First-principles data

With LAK on r²SCAN geometries, we obtain for In2O3 (Ia-3) with S on 1.04% of the O sites (4.8×10²⁰ cm⁻³) (periodic array of neutral dopants, at the undoped r2SCAN lattice, no spin-orbit coupling) (remark: not checked against measurements) a dopant scattering potential for electrons (rms matrix element times cell volume, between states 0.54 Å⁻¹ apart and 0.99 eV from the band edge) of 24 eV Å³.

Calculations on carborundum (space group F-43m) (uniaxial tension along [100] superimposed on a constant hydrostatic pressure of 4 GPa, other stress components relaxed, stress and strain relative to the hydrostatic state) with r2SCAN meta-GGA yield a strain enthalpy (at 1% tensile strain) of 1.1 meV/atom, a strain enthalpy (at 2.5% tensile strain) of 7.1 meV/atom, a strain enthalpy (at 5% tensile strain) of 28.9 meV/atom, a strain enthalpy (at 7.5% tensile strain) of 65.7 meV/atom, a strain enthalpy (at 10% tensile strain) of 117.7 meV/atom and a strain enthalpy (at 12.5% tensile strain) of 184.7 meV/atom.